Computed values

Compound  Space group  System  Method  Atomic volume [Å³/atom]
YScInN3  Imm2  -  PBEsol  13
Ge2ScGaS5  P3m1  P = 6 GPa  rev-vdW-DF2  18
InAlO3  P63/mmc  -  PET-OMAD-S (machine-learned potential)  11
GdLaP10  P21/m  -  PBE+U  22
Pb2BiTaO6  R-3  ε_[11-20] = -1%, uniaxial  PBE  15
Si5C2Ge3  I-4m2  -  PET-OMAD-S (machine-learned potential)  16
RhHgPb4  I422  ε_[100] = +1.5%, uniaxial  PBE  26
Te2SeO9  P-3m1  -  PBE  14
In4AlN2Sb3  R3m  -  PBEsol  26
Cs2Sb2Ni2O7  P-3m1  -  PBE+U  21
MgZnTe2  P-4m2  -  LDA  30
TiMo2  Fmmm  -  PBE  16
YScAlN3  Imm2  +2.4% (001) biaxial strain  r2SCAN  12
BiPO2Se2  Cmmm  -  PBE  20
SbVSe4  P-6m2  -  r2SCAN+rVV10  23
RuNi  R-3m  -  PBEsol  12
TiNb  Cmmm  -  optB86b-vdW  17
MgLu2O4  I4/mmm  -  PBE  12
HfZr3S4O4  Cmmm  -  LDA  16
NbMo7  Im-3m  -  PBE  16
Fe3Ni3O8  Imm2  ε_[001] = +0.8%, uniaxial  MACE-MPA-0 (machine-learned potential)  11
NbSiC2  Ima2  -  PET-OMat-S (machine-learned potential)  13
Nb3W3Co6Cu  Cm  -  PET-OMat-S (machine-learned potential)  13
Cu4InGa3O8  C2/m  +0.8% biaxial strain in the (001) plane  LDA  11